First-principles data

CaAg2In2 (space group C2/m) by DFT-r2SCAN => EFG tensor eigenvalue Vzz for In -10.7 ×10²¹ V/m², quadrupole asymmetry parameter for indium 0.01, magnitude of CQ(In) 200 MHz, position of the highest-frequency peak in the indium NQR spectrum 33.4 MHz
SnPdCa (space group Pnma, No. 62) by DFT-r2SCAN => width of the energy range where the principal components of Re ε differ in sign 0.00 eV, avg. Im ε_inter for λ from 800 to 2500 nm 33
Zn₂Ni₅Ce₂ (space group R3̄m, No. 166) by DFT-r2SCAN => resistivity × MFP, worst axis 26.6 ×10⁻¹⁶ Ω m², current spin polarisation P -41 %
LaMg2Ag2In2 (space group R-3m) by DFT-r2SCAN (remark: metallic, and in good metals electrons carry most of the heat) => Pugh's ratio B/G 2.30, longitudinal wave velocity 3.78 km/s, transverse sound velocity 1.98 km/s, Debye sound velocity vD 2.22 km/s, θ_Debye 230 K, minimal lattice thermal conductivity (k_min) 0.53 W/mK